Computed values

* amorphous In-Zn-O with In:Zn = 2:1, O atom (bonded to 4 In at 2.19 to 2.27 Å), non-defective cell, melt-quench realization 8: r²SCAN with semicore states (remark: such values missed their lab check; a learned potential made the glass) quadrupole coupling C_Q of ¹⁷O 2.70 MHz
* amorphous In-Zn-O with In:Zn = 5:1, O atom (bonded to 2 In and 2 Zn at 1.99 to 2.30 Å), non-defective cell, melt-quench realization 7: r²SCAN with semicore states (remark: such values missed their lab check; a learned potential made the glass) quadrupole coupling C_Q of ¹⁷O 3.83 MHz
* am-Ga$_{2}$O$_{3}$, O atom (bonded to 3 Ga; to 4 Ga without the defect; 2.61 Å from the defect) at interstitial H (charge -1; as H on metal; nearest metals Ga at 1.5 Å, Ga at 2.5 Å, Ga at 2.8 Å, Ga at 3.0 Å and Ga at 3.2 Å): LAK on r²SCAN geometries (remark: such values missed their lab check; a learned potential made the glass; usually not the lowest form at this charge; includes a lasting rearrangement of the glass) quadrupole coupling C_Q of ¹⁷O 4.95 MHz
* non-crystalline In–Ga–Zn oxide with [In]:[Ga]:[Zn] = 2:1:3, O atom (bonded to 3 In and 1 Zn; 2.96 Å from the defect) at an O vacancy holding one H (charge -1; as H on metal; the missing O was bonded to 2 In and 2 Zn; nearest metals Zn at 1.5 Å, In at 1.7 Å, Zn at 2.1 Å, In at 2.5 Å and In at 3.5 Å): HSE06 on r²SCAN geometries (remark: such values missed their lab check; a learned potential made the glass; it may ionize in a larger cell; metals trap two of the electrons, and in HSE06 such forms are almost never as stable as charge +1) quadrupole coupling C_Q of ¹⁷O 2.91 MHz
* amorphous In-Ga oxide (In:Ga = 1:1), O atom (bonded to 3 In; 3.59 Å from the defect) at interstitial H (charge -1; as a hydroxyl; nearest metals Ga at 2.3 Å, Ga at 2.5 Å, In at 2.5 Å, In at 3.2 Å and In at 3.2 Å): LAK on r²SCAN geometries (remark: such values missed their lab check; a learned potential made the glass; metals trap two of the electrons, and in HSE06 such forms are almost never as stable as charge +1; includes a lasting rearrangement of the glass) quadrupole coupling C_Q of ¹⁷O 5.09 MHz
* non-crystalline In–Ga–Zn oxide with [In]:[Ga]:[Zn] = 3:1:1, O atom (bonded to 2 In, 1 Ga and 1 Zn; 2.56 Å from the defect) at an O vacancy holding one H (charge +1; as H on metal; the missing O was bonded to 2 In and 1 Ga; nearest metals Ga at 1.8 Å, In at 2.1 Å, In at 2.6 Å, In at 3.2 Å and In at 3.7 Å): HSE06 on r²SCAN geometries (remark: such values missed their lab check; a learned potential made the glass) quadrupole coupling C_Q of ¹⁷O 2.48 MHz
* non-crystalline In–Ga–Zn oxide with [In]:[Ga]:[Zn] = 1:4:1, O atom (bonded to 3 In and 1 Ga; 2.94 Å from the defect) at interstitial H (charge -1; as a hydroxyl; nearest metals Ga at 2.5 Å, Zn at 2.7 Å, In at 2.7 Å, Ga at 3.0 Å and In at 3.0 Å): r²SCAN (remark: such values missed their lab check; a learned potential made the glass; it may ionize in a larger cell; metals trap two of the electrons, and in HSE06 such forms are almost never as stable as charge +1; includes a lasting rearrangement of the glass) quadrupole coupling C_Q of ¹⁷O -2.37 MHz, field-gradient asymmetry η 0.72
* amorphous Ga-Zn-O with Ga:Zn = 2:1, O atom (bonded to 2 Ga and 2 Zn; 3.68 Å from the defect) at an O vacancy with one H 2.5 Å away (charge -1; as H on metal; the missing O was bonded to 2 Ga and 2 Zn; the metals nearest to the vacant site are Zn at 1.6 Å, Ga at 2.1 Å, Ga at 2.2 Å, Zn at 2.4 Å and Ga at 3.6 Å): HSE06 on r²SCAN geometries (remark: such values missed their lab check; a learned potential made the glass; metals trap two of the electrons) quadrupole coupling C_Q of ¹⁷O -2.11 MHz